Simulation summary

| Formula | System | Theory | Remark | Result |
|---|---|---|---|---|
| gaseous ZnH2 | - | PBE0-D3(BJ) | - | μ 0.00 D; highest occupied molecular orbital eigenvalue, ε_HOMO -8.05 eV; computed E_gap (HOMO-LUMO) 7.32 eV; zero-point vibrational energy 31.2 kJ/mol; standard entropy S° at 298 K 201 J/(mol K); wavenumber of the strongest IR-active mode in the harmonic approximation 1944 1/cm |
| pair of neutral Ga and Sn atoms in vacuum | lowest electronic state found, positive if the Sn end is positive | scalar-relativistic r2SCAN | - | dipole moment at R = 0.7 Å -4.14 D; dipole moment at R = 0.8 Å -1.47 D; dipole moment at R = 0.9 Å -0.41 D; dipole moment at R = 1 Å 0.01 D; dipole moment at R = 1.1 Å 0.02 D; dipole moment at R = 1.2 Å 0.02 D |
| gaseous SnCl3(O2CH) | name: trichloro(formato)tin | ωB97M-V without VV10//ωB97X-D3(BJ) | - | molecular dipole moment 2.74 D |
| pair of neutral Cr and Zr atoms in vacuum | lowest electronic state found, positive if the Zr end is positive | scalar-relativistic r2SCAN | - | dipole moment at R = 0.6 Å -4.96 D; dipole moment at R = 0.7 Å -3.59 D; dipole moment at R = 0.8 Å -0.48 D; dipole moment at R = 0.9 Å 0.29 D; dipole moment at R = 1 Å 0.39 D; dipole moment at R = 1.1 Å 0.29 D |
| gaseous RhCp(CO)(NCMe) | NCMe: acetonitrile | PBE0-D3(BJ) | - | μ 5.48 D; highest occupied molecular orbital eigenvalue, ε_HOMO -4.82 eV; computed E_gap (HOMO-LUMO) 4.25 eV; zero-point vibrational energy 366.4 kJ/mol; standard entropy S° at 298 K 463 J/(mol K); wavenumber of the strongest IR-active mode in the harmonic approximation 2061 1/cm |
| gaseous MoO2(OSiH3)Br | - | ωB97X-D3(BJ) | - | molecular dipole moment 2.68 D |
| gaseous NiHF | - | PBE0-D3(BJ) | - | μ 2.16 D; highest occupied molecular orbital eigenvalue, ε_HOMO -8.93 eV; computed E_gap (HOMO-LUMO) 4.87 eV; zero-point vibrational energy 17.5 kJ/mol; standard entropy S° at 298 K 256 J/(mol K); wavenumber of the strongest IR-active mode in the harmonic approximation 1954 1/cm |
| gaseous GeHI3 | name: triiodogermane | ωB97M-V without VV10//ωB97X-D3(BJ) | - | molecular dipole moment 0.72 D |
| gaseous CoH(CO) | name: carbonylhydridocobalt | ωB97M-V without VV10//ωB97X-D3(BJ) | - | molecular dipole moment 2.44 D |
| gaseous GaMe2(NHEt) | - | PBE0-D3(BJ) | - | μ 0.15 D; highest occupied molecular orbital eigenvalue, ε_HOMO -6.40 eV; computed E_gap (HOMO-LUMO) 6.06 eV; zero-point vibrational energy 404.5 kJ/mol; standard entropy S° at 298 K 424 J/(mol K); wavenumber of the strongest IR-active mode in the harmonic approximation 1169 1/cm |
| pair of neutral F and Se atoms in vacuum | lowest electronic state found, positive if the Se end is positive | scalar-relativistic r2SCAN | - | dipole moment at R = 1 Å -2.93 D; dipole moment at R = 1.1 Å -2.40 D; dipole moment at R = 1.2 Å -1.80 D; dipole moment at R = 1.3 Å -1.17 D; dipole moment at R = 1.4 Å -0.56 D; dipole moment at R = 1.5 Å 0.03 D |
| gaseous ReBr5 | name: rhenium pentabromide | ωB97M-V without VV10//ωB97X-D3(BJ) | - | molecular dipole moment 0.00 D |
| gaseous Ti(allyl)Cl3 | - | PBE0-D3(BJ) | - | μ 3.78 D; highest occupied molecular orbital eigenvalue, ε_HOMO -7.38 eV; computed E_gap (HOMO-LUMO) 4.14 eV; zero-point vibrational energy 195.3 kJ/mol; standard entropy S° at 298 K 420 J/(mol K); wavenumber of the strongest IR-active mode in the harmonic approximation 494 1/cm |
| gaseous V(NCO)4 | - | PBE0-D3(BJ) | - | μ 0.00 D; highest occupied molecular orbital eigenvalue, ε_HOMO -7.59 eV; computed E_gap (HOMO-LUMO) 2.91 eV; zero-point vibrational energy 140.5 kJ/mol; standard entropy S° at 298 K 532 J/(mol K); wavenumber of the strongest IR-active mode in the harmonic approximation 2320 1/cm |
| pair of neutral K and Ru atoms in vacuum | lowest electronic state found, positive if the Ru end is positive | scalar-relativistic r2SCAN | - | dipole moment at R = 0.25 Å 0.64 D; dipole moment at R = 0.3 Å -0.05 D; dipole moment at R = 0.35 Å -0.95 D; dipole moment at R = 0.4 Å -1.52 D; dipole moment at R = 0.45 Å -2.01 D; dipole moment at R = 0.5 Å -2.01 D |
| gaseous SnEt4 | - | PBE0-D3(BJ) | - | μ 0.03 D; highest occupied molecular orbital eigenvalue, ε_HOMO -7.01 eV; computed E_gap (HOMO-LUMO) 6.74 eV; zero-point vibrational energy 681.1 kJ/mol; standard entropy S° at 298 K 516 J/(mol K); wavenumber of the strongest IR-active mode in the harmonic approximation 3029 1/cm |
| gaseous Zn(NHtBu) | name: (tert-butylamido)zinc | ωB97M-V without VV10//ωB97X-D3(BJ) | - | molecular dipole moment 0.51 D |
| pair of neutral N and Ag atoms in vacuum | lowest electronic state found, positive if the Ag end is positive | scalar-relativistic r2SCAN | - | dipole moment at R = 1.6 Å 2.56 D; dipole moment at R = 1.8 Å 3.08 D; dipole moment at R = 2 Å 3.23 D |
| gaseous Hf(OSi(NH2)3)(CH3O)2Cp | - | ωB97X-D3(BJ) | - | molecular dipole moment 1.48 D |
| gaseous NiH2(PF3)3 | - | ωB97X-D3(BJ) | a species has a lower, rearranged form | molecular dipole moment 0.01 D |
| gaseous AlCl2(dmp) | name: dichloro(3-dimethylaminopropyl)aluminium | ωB97M-V without VV10//ωB97X-D3(BJ) | - | molecular dipole moment 6.04 D |
| gaseous AlBr3(PH3) | - | PBE0-D3(BJ) | - | μ 5.34 D; highest occupied molecular orbital eigenvalue, ε_HOMO -7.99 eV; computed E_gap (HOMO-LUMO) 7.01 eV; zero-point vibrational energy 80.8 kJ/mol; standard entropy S° at 298 K 415 J/(mol K); wavenumber of the strongest IR-active mode in the harmonic approximation 480 1/cm |
| gaseous Fe(iPr-fmd)2 | iPr-fmd: N,N'-diisopropylformamidinato | PBE0-D3(BJ) | - | μ 0.01 D; highest occupied molecular orbital eigenvalue, ε_HOMO -5.30 eV; computed E_gap (HOMO-LUMO) 4.81 eV; zero-point vibrational energy 1132.6 kJ/mol; standard entropy S° at 298 K 714 J/(mol K); wavenumber of the strongest IR-active mode in the harmonic approximation 1623 1/cm |
| gaseous Mo(SiH3)F5 | name: pentafluoro(silyl)molybdenum | ωB97M-V without VV10//ωB97X-D3(BJ) | - | molecular dipole moment 2.70 D |